Simulation summary

Formula	Symmetry	System	Method	Remark	Effective mass of electrons [m_0]
Cu2GaAlS4	I-4	-	DFT-r2SCAN	-	0.22
Pb3ZnS2Te2	P3m1	-	DFT-PBEsol	-	0.43
Na2AuGaF6	C2/m	+1% biaxial strain parallel to (100)	DFT-HSE06	-	0.80
TiSHCl	R3m	-1.6% biaxial strain in the (0001) plane	DFT (LDA)	-	1.05
LiGa3As2Se2	P-4m2	-	DFT-r2SCAN	-	0.11
NaLiNb2Se4	P-3m1	-	DFT-PBEsol	-	0.52
C5H3ClN2O2	P1	4 GPa	DFT (LDA)	-	1.38
C14H12F12I2N2	P-1	6 GPa	optB88-vdW	doubtful	5.32
C5FeO5	C2/c	1.5 GPa	r²SCAN+D3(BJ)	-	3.56
barium chromate	I41/a	ε_[100] = -1.5%, uniaxial	TM	-	2.98
bismuth sodium titanate	C2/c	-	LAK	-	2.77
Cs2SnCl5Br	I4mm	same cell size and shape as Cs2GeCl5Br	r²SCAN+D3(BJ)	-	0.52
NiZnGe6N6	Fm-3m	-	DFT-r2SCAN	-	0.42
Tl2SeCl4Br2	I4/mmm	-1.5% biaxial strain in the (001) plane	DFT-HSE06	-	0.53
K4ThS4	C2/m	-	SCAN	-	0.69
Mg5ZnSSe5	R3	-	DFT-HSE06	-	0.20
delafossite ScCuO2	R-3m	+4.5% biaxial strain parallel to (0001)	PBEsol+U	-	0.81
SrHfSb2O8	P-3m1	-	DFT-PBEsol	-	0.40
ordered Ga0.25Al0.75P	P-43m	-	DFT-PBEsol	-	0.41
AsOF	Cc	at 8 GPa	rVV10	-	0.74
strontium nickelate	P63mc	-1.5% biaxial strain parallel to (11-20)	DFT-r2SCAN	doubtful	1.41
BaSrPb	P4/nmm	-	DFT-r2SCAN	-	0.12
B2S2O9	C2	-	r²SCAN+rVV10	-	0.61
Hf2ZrGeO8	P-42m	-	DFT (LDA)	-	1.55